α-cristobalite SiO2(101) surface with 2.4 trimethylsiloxy and 2.4 OH groups per nm², band of the antisymmetric Si-O stretch of O bonded to two Si (one mode per cell) at the reacting site after the step O-H* + SiMe3(NMe2) → O-SiMe3* + HNMe2, cell covering 1.6 square nanometres | r²SCAN+rVV10 (remark: one of several forms of this termination; the product may have lower forms) | bond length averaged over the stretching bonds: 1.624 Å | bond-projected interatomic force constant in Cartesian coordinates: 26.0 eV/Å²
amorphous InGaZnO4 with 6.9 OH per nm², band of the Ga-O stretch of OH bonded to Ga (the higher in wavenumber of 2 such; one mode per cell) at the reacting site before the step O-H* + HfCl4 → O-HfCl3* + HCl, 1.2 nm² cell | r²SCAN+rVV10 (remark: one small patch, and a learned potential made the glass) | bond length averaged over the stretching bonds: 1.789 Å | bond-projected interatomic force constant in Cartesian coordinates: 19.8 eV/Å²
Si0.5Ge0.5(100) with OH bonded to each dimer's Si and H bonded to its Ge, alternating from side to side along the dimer row, band of the Si-O stretch of O bonded to Hf and Si (mixed with the Hf-O stretch of O bonded to Hf and Si; one mode per cell) at the reacting site after the step O-H* + HfCl4 → O-HfCl3* + HCl, cell covering 1.2 square nanometres | PBEsol (remark: one random arrangement of the alloy; the product may have lower forms) | bond length averaged over the stretching bonds: 1.682 Å
hydroxylated monoclinic HfO2(-111), with 2.3 terminal OH and 2.3 bridging OH per nm², band of the O-H stretch of hydrogen-bonded OH bonded to two Hf (one mode per cell) at the reacting site before the step O-H* + RuCp2 → O-Ru(C5H5)* + CpH, 1.3 nm² cell | rev-vdW-DF2 | bond length averaged over the stretching bonds: 1.011 Å
hydroxylated α-Al2O3(1-102) surface with 4.1 terminal and 4.1 bridging OH groups per nm², band of the O-H stretch of hydrogen-bonded OH bonded to three Al (the 3rd highest in wavenumber of 3 such; one mode per cell) at the reacting site after the step O-H* + SiMe3(NMe2) → O-SiMe3* + HNMe2, cell covering 1.2 square nanometres | r²SCAN+rVV10 (remark: the product may have lower forms) | bond length averaged over the stretching bonds: 1.016 Å | bond-projected interatomic force constant in Cartesian coordinates: 28.0 eV/Å² | H···O H-bond distance: 1.63 Å
bare Mo(110), band of the antisymmetric Mo-O stretch of O bonded to three Mo (the lower in wavenumber of 2 such; one mode per cell) at the reacting site after the step OMe* → O* + CH3* (earlier: OMe is adsorbed alone), 1.1 nm² cell | PBEsol (remark: the product may have lower forms) | bond length averaged over the stretching bonds: 2.062 Å
β-Si3N4(0001) with 6.0 NH2 and 6.0 NH per nm², band of the antisymmetric N-H stretch of weakly hydrogen-bonded NH2 bonded to Hf and Si (2 modes per cell) at the reacting site after the step N-HfCl3* + N2H4 → N-HfCl2(NHNH2)* + HCl (earlier: HfCl4 binds at N-H and loses Cl as HCl), 1.5 nm² cell | PBEsol (remark: the product may have lower forms) | bond length averaged over the stretching bonds: 1.025 Å
bare Au(111), band of the symmetric N-C stretch of CH3 bonded to N (one mode per cell) at the reacting site after the step SiMe3(NMe2) → SiMe3* + NMe2*, 1.2 nm² cell | r²SCAN+rVV10 (remark: the real surface's full reconstruction is left out; the product may have lower forms) | bond length averaged over the stretching bonds: 1.461 Å | bond-projected interatomic force constant in Cartesian coordinates: 18.6 eV/Å²
bare Co(0001), band of the symmetric Co-O stretch of O bonded to two Co and Mo (one mode per cell) at the reacting site after the step MoO2Cl2 → MoO2Cl* + Cl*, 0.8 nm² cell | r²SCAN+rVV10 (remark: the product may have lower forms) | bond length averaged over the stretching bonds: 2.058 Å | bond-projected interatomic force constant in Cartesian coordinates: 2.8 eV/Å² | weight of the assigned motion in the band: 68 %
AlN(10-10), with one NH2 on each top Al and one H on each top N, band of the N-C stretch of CH3 bonded to N (mixed with the N-C stretch of CH2 bonded to C and N; C-C stretch of CH3 bonded to C; the highest in wavenumber of 3 such; one mode per cell) at the reacting site after the step N-H* + Hf(NEtMe)4 → N-Hf(NEtMe)3* + HNEtMe, 0.9 nm² cell | rev-vdW-DF2 (remark: the product may have lower forms) | bond length averaged over the stretching bonds: 1.457 Å
adsorbate-free Ru(0001), band of the Al-C stretch of CH3 bonded to Al (one mode per cell) at the reacting site before the step AlMe2* → AlMe* + Me* (earlier: AlMe3 monomer dissociates at its bond to Me), cell covering 1.0 square nanometres | r²SCAN+rVV10 (remark: one Me had left the Al atom beforehand, which the equation doesn't show; other bonds also changed, which the equation doesn't show) | bond length averaged over the stretching bonds: 1.952 Å | bond-projected interatomic force constant in Cartesian coordinates: 11.8 eV/Å²
GaN(0001) surface with 75% of the surface Ga sites terminated by NH2 and 25% by NH3, band of the Ga-N stretch of NH2 bonded to Ga (mixed with the torsion of NH2 bonded to Ga; 11 modes per cell), cell covering 1.0 square nanometres | PBEsol (remark: the slab has an unscreened polarization field) | bond length averaged over the stretching bonds: 1.923 Å
Ir(111) covered by a quarter monolayer of fcc-hollow O in a (2×2) structure, band of the C-H stretch of CH bonded to two C and Ru (the lower in wavenumber of 2 such; one mode per cell) at the reacting site after the step Ru(EtCp)2 → C14H17Ru* + H* (Ru(EtCp)2 dissociates at a C-H bond of an ethyl's CH3), cell covering 1.0 square nanometres | r²SCAN+rVV10 (remark: the product may have lower forms) | bond length averaged over the stretching bonds: 1.084 Å | bond-projected interatomic force constant in Cartesian coordinates: 32.3 eV/Å²
bare Cu(110), band of the antisymmetric C-H stretch of CH3 bonded to Si (6 modes per cell) at the reacting site after the step SiMe3(NMe2) → SiMe3* + NMe2*, 1.1 nm² cell | PBEsol (remark: the product may have lower forms) | bond length averaged over the stretching bonds: 1.105 Å
otherwise H-terminated Si(001)-2×1, band of the symmetric Ge-H stretch of GeH3 bonded to Si (one mode per cell) at the reacting site after the step Ge2H6(g) → GeH3* + GeH3* (at the two atoms of one dimer (bare Si and bare Sn)), cell covering 2.4 square nanometres | rev-vdW-DF2 (remark: the product may have lower forms) | bond length averaged over the stretching bonds: 1.543 Å
clean Ge(001)-2×1, band of the Si-C stretch of CH3 bonded to Si (mixed with the wag of SiH2 bonded to C and Ge; one mode per cell) at the reacting site after the step SiH3CH3(g) → SiH2CH3* + H* (at the two atoms of one dimer (bare Ge and bare Ge)), 2.6 nm² cell | PBEsol (remark: the product may have lower forms) | bond length averaged over the stretching bonds: 1.875 Å
adsorbate-free Rh(111), band of the symmetric C-H stretch of CH3 bonded to In (2 modes per cell) at the reacting site after the step InMe3 → InMe2* + Me*, cell covering 1.0 square nanometres | r²SCAN+rVV10 (remark: the product may have lower forms) | bond length averaged over the stretching bonds: 1.092 Å | bond-projected interatomic force constant in Cartesian coordinates: 30.7 eV/Å²
adsorbate-free W(110), band of the W-C stretch of CH bonded to two C and W (mixed with the symmetric W-C stretch of CH bonded to two C and two W; C-C stretch of CH bonded to two C and W; the lower in wavenumber of 2 such; one mode per cell) at the reacting site after the step RuCp2 → Ru(C5H5)* + C5H5*, cell covering 1.1 square nanometres | PBEsol (remark: the product may have lower forms) | bond length averaged over the stretching bonds: 2.132 Å
uncovered wz-ZnO(10-10) slab, band of the antisymmetric Hf-O stretch of O bonded to Hf and three Zn (mixed with the Zn-O stretch of O bonded to Hf and three Zn; one mode per cell) at the reacting site after the step HfCl4 → HfCl3* + Cl*, cell covering 1.3 square nanometres | rev-vdW-DF2 (remark: the product may have lower forms) | bond length averaged over the stretching bonds: 2.026 Å
MgO(111) bearing 13.1 bridging OH per nm², band of the antisymmetric Hf-N stretch of N bonded to two C and Hf (mixed with the rock of CH3 bonded to N; one mode per cell) at the reacting site after the step O-H* + Hf(NMe2)4 → O-Hf(NMe2)3* + HNMe2, cell covering 0.9 square nanometres | r²SCAN+rVV10 (remark: the product may have lower forms) | bond length averaged over the stretching bonds: 2.120 Å | bond-projected interatomic force constant in Cartesian coordinates: 11.0 eV/Å² | weight of the assigned motion in the band: 27 %